Computed values

| crystal | system | functional | remark | result |
|---|---|---|---|---|
| gaseous SiF4(PMe3) | - | PBE0-D3(BJ) | - | Si-F internuclear separation (center-ligand) 1.608 Å; Si-P internuclear separation (center-ligand) 2.457 Å; partial charge on the central Si from IAO population analysis 1.92 e; q_Bader(Si), central atom 3.28 e |
| transition state for MoF6 + cyclo[NHSiH2NHSiH2] → Mo(NHSiH2NHSiH2F)F5 in the gas phase | singlet path; second reactant: a molecular model of a silazane ring of two Si; surface modeled: silicon nitride | ωB97X-D3(BJ) | - | d(Si–F) of the forming bond 2.00 Å; Mayer bond order (MBO) of the Si–F bond being formed 0.39 |
| ligand-transfer intermediate in the gas-phase reaction IrF6 + SiH2I2 → IrF5I + SiH2FI | quartet, whose only reacting bonds are the old Ir-F and the new Si-F | ωB97X-D3(BJ) | - | separation of the silicon and fluorine atoms between which the reaction forms a bond 1.68 Å; bond order (Mayer) of the Si–F bond formed on going from reactants to products 0.80 |
| saddle point for the gas-phase HfF4 + SiH2Cl2 → HfHF3 + SiHCl2F ligand-exchange reaction | step 1 of 2 on the singlet surface | ωB97X-D3(BJ) | - | separation of the silicon and fluorine atoms between which the reaction forms a bond 1.76 Å; bond order (Mayer) of the Si–F bond formed on going from reactants to products 0.74 |
| pre-reactive complex for gas-phase ligand exchange between InF3 and Si2H6 to form InHF2 and SiH3SiH2F | singlet spin state | ωB97X-D3(BJ) | - | separation of the silicon and fluorine atoms between which the reaction forms a bond 2.96 Å; bond order (Mayer) of the Si–F bond formed on going from reactants to products 0.04 |
| gas-phase reaction MoOF4 + SiH(NH2)3 → MoH(O)F3 + SiF(NH2)3 | second reactant: a molecular model of a hydride on nitride; surface modeled: silicon nitride | ωB97X-D3(BJ) | - | r(Si–F) for the bond formed in the second product 1.61 Å; Mayer bond order of the second product's new silicon–fluorine bond 1.09; q_Hirshfeld(Si) in product 2 0.50 e |
| reactant complex of the gas-phase reaction RuO4 + SiF(OSiH3)3 → RuO3(OSi(OSiH3)3)F | singlet; second reactant: a molecular model of a fluoride; surface modeled: silica | ωB97X-D3(BJ) | - | Si-F bond length (bond that breaks during the reaction) 1.60 Å; silicon-fluorine bond order from Mayer analysis for the bond that the reaction breaks 1.12; separation of the ruthenium and fluorine atoms between which the reaction forms a bond 3.10 Å; bond order (Mayer) of the Ru–F bond formed on going from reactants to products 0.04; separation of the silicon and oxygen atoms between which the reaction forms a bond 3.27 Å; bond order (Mayer) of the Si–O bond formed on going from reactants to products 0.00 |
| second transition state in the aqueous cleavage of the Si-F bond of Si(OSiH3)3-F (a cluster model of fluorinated SiO2) by water (helped by H3PO4) | 3 further explicit waters, etchant at 1 mol/L, associative path; at this point: H transfer | B3LYP-D4/C-PCM | - | Si–F(leaving group) distance 1.713 Å; magnitude of the unstable-mode frequency 597 cm^-1 |
| gaseous SiF3(StBu) | - | PBE0-D3(BJ) | - | Si-F internuclear separation (center-ligand) 1.580 Å; Si-S internuclear separation (center-ligand) 2.079 Å; partial charge on the central Si from IAO population analysis 1.79 e; q_Bader(Si), central atom 3.19 e |
| homogeneous gas-phase protolytic reaction between SiF4 and CH3OH producing SiF3OCH3 and HF | - | ωB97X-D3(BJ) | - | d(Si-F) for the reacting bond of reactant 1 1.57 Å; Mayer bond order of the first reactant's reacting silicon–fluorine bond 1.20; q(Si) (Hirshfeld, reactant 1) 0.69 e; H–O bond length (reacting bond, second reactant) 0.96 Å; H-O Mayer BO (reacting bond, reactant 2) 0.98 |
| gaseous SiF3(NHtBu)⁺ | doublet, cation of: (tert-butylamino)trifluorosilane | ωB97X-D3(BJ) | - | centre-to-ligand Si–F distance 1.555 Å; Si–N distance 1.797 Å; smallest fluorine–silicon–fluorine angle 112 deg; largest angle subtended at Si by two F atoms 113 deg; smallest angle between Si–F and Si–N bonds at the same Si atom 104 deg; maximum F-Si-N angle 107 deg |
| gaseous SiF3(NEt2) | - | PBE0-D3(BJ) | - | Si-F internuclear separation (center-ligand) 1.578 Å; Si-N internuclear separation (center-ligand) 1.671 Å; partial charge on the central Si from IAO population analysis 1.98 e; q_Bader(Si), central atom 3.29 e |
| second intermediate in the aqueous cleavage of the Si-F bond of Si(OSiH3)3-F (a cluster model of fluorinated SiO2) by water (helped by H3PO4) | 3 further explicit waters, etchant at 1 mol/L, associative path; at this point: adduct | B3LYP-D4/C-PCM | a structure keeps a stray imaginary mode | Si–F(leaving group) distance 1.751 Å |
| MoOF4 + Si(CH3)(OSiH3)3 → MoO(CH3)F3 + SiF(OSiH3)3 transition state (gas phase) | singlet path; second reactant: a molecular model of a methyl; surface modeled: a low-k organosilicate | ωB97X-V | another of the model's groups binds in the highest saddle, which may lie too low | d(Si–F) of the forming bond 1.81 Å; Mayer bond order (MBO) of the Si–F bond being formed 0.61 |
| product complex for MoOF4 + SiH(NH2)3 → MoH(O)F3 + SiF(NH2)3 in the gas phase | singlet; second reactant: a molecular model of a hydride on nitride; surface modeled: silicon nitride | ωB97X-D3(BJ) | - | separation of the silicon and fluorine atoms between which the reaction forms a bond 1.60 Å; bond order (Mayer) of the Si–F bond formed on going from reactants to products 1.13 |
| HF + Si(OCH3)(OSiH3)3 → CH3OH + SiF(OSiH3)3 transition state (gas phase) | singlet path; second reactant: a molecular model of a methoxy group; surface modeled: silica | ωB97X-D3(BJ) | - | d(Si–F) of the forming bond 2.09 Å; Mayer bond order (MBO) of the Si–F bond being formed 0.44 |